Within rSCAN, NiGe [P213] is found to have an electronic DOS in a window of about ±0.4 eV centered on the Fermi energy of 0.445 states/eV per atom.

Cu5Ag4 [P3m1] was studied in r2SCAN, where its electronic DOS in a window of about ±0.4 eV centered on the Fermi energy equals 0.275 states/eV per atom.

Within PBEsol, a neutral vacant Fe site (Va_Fe) (12-fold site) in Fe9Ti2Y [R-3m] (36-atom simulation cell) (remark: doubtful: it relaxed to a cell whose proportions differ from the given one's by over 8%) is found to have an electronic DOS in a window of about ±0.4 eV centered on the Fermi energy of 1.084 states/eV per atom, a near-E_F spin polarization of -6.27 %, a total spin moment m_s of the cell of 34.4 Bohr magnetons and a maximum local spin moment of 1.943 Bohr magnetons.

Within r2SCAN, a neutral C vacancy (next to 3 Mo and 3 Ti) in Ti2Mo2C3 [R-3m] (28-atom cell) is found to have an electronic DOS in a window of about ±0.4 eV centered on the Fermi energy of 0.390 states/eV per atom.

Within r2SCAN+SOC, a neutral vacant Zr site (Va_Zr) in Zn3Zr [P63/mmc] (24-atom simulation cell) is found to have an electronic DOS in a window of about ±0.4 eV centered on the Fermi energy of 0.406 states/eV per atom.

InCu2Pd8 [C2/m] was studied in r2SCAN+rVV10, where its electronic DOS in a window of about ±0.4 eV centered on the Fermi energy equals 0.872 states/eV per atom.

Within r2SCAN, CoSmSb2 [P4/nmm] is found to have an electronic DOS in a window of about ±0.4 eV centered on the Fermi energy of 1.224 states/eV per atom, a near-E_F spin polarization of 45.07 % and a maximum local spin moment of 5.600 Bohr magnetons.

Neutral Ag on the Sb site (Ag_Sb) in BiAg4Sb [F-43m] (48-atom simulation cell) was studied in AM05, where its electronic DOS in a window of about ±0.4 eV centered on the Fermi energy equals 0.395 states/eV per atom.